Simulation summary

Within r2SCAN meta-GGA, a La-for-Ba substitution (14-fold site) in Al₅Ba₄InSr in P6̄m2 (site fraction 1/12) is found to have a lattice constant a of 6.027 Å, a lattice constant c of 11.05 Å, a mean distance from the doped site to its 14 nearest neighbours of 3.536 Å and a change in volume per atom of -1.920 %. A Cl-for-Se substitution in AgAlSe₄Sn in I4̄ (site fraction 1/20) was studied in HSE06 hybrid DFT, where its lattice constant a equals 6.027 Å, its lattice constant c equals 10.84 Å, its mean distance from the doped site to its 3 nearest neighbours equals 2.751 Å and its change in volume per atom equals 1.406 %. Within r2SCAN meta-GGA, Ba4AsBr5 in Immm is found to have a lattice constant a of 4.924 Å, a lattice constant b of 8.878 Å, a lattice constant c of 18.60 Å, a density of 4.182 g/cm³, a mean distance to the nearest neighbour of 3.260 Å and a shortest distance between two atoms of 3.228 Å. Within r2SCAN meta-GGA, Ge substituting for Ta in TaVO5 in Pnma (1 in 4) is found to have a lattice constant a of 11.77 Å, a lattice constant b of 5.481 Å, a lattice constant c of 6.881 Å, a mean distance from the doped site to its 6 nearest neighbours of 1.867 Å and a change in volume per atom of -3.576 %. Within DFT (PBEsol), Ag₅In₂Sn₂ in P1̄ is found to have a lattice constant a of 3.098 Å, a lattice constant b of 5.406 Å, a lattice constant c of 11.51 Å, a density of 9.240 g/cm³, a mean distance to the nearest neighbour of 2.855 Å and a shortest distance between two atoms of 2.842 Å. CuInSTe in Cc was studied in HSE06 hybrid DFT, where its lattice constant a equals 8.341 Å, its lattice constant b equals 8.343 Å, its lattice constant c equals 7.245 Å, its density equals 5.463 g/cm³, its mean distance to the nearest neighbour equals 2.450 Å and its β of the conventional cell equals 125.4 °. Within r2SCAN meta-GGA, a Ni-for-Cu substitution (next to 6 Co and 6 Cu) in Co₃Cu₄ in R3̄m (dopant: Ni, 25%) is found to have a lattice constant a of 2.476 Å, a lattice constant c of 43.79 Å, a mean distance from the doped site to its 12 nearest neighbours of 2.477 Å and a change in volume per atom of -1.684 %. Ag₂InMg₈ in Imm2 was studied in r2SCAN meta-GGA, where its lattice constant a equals 4.731 Å, its lattice constant b equals 14.10 Å and its lattice constant c equals 6.954 Å.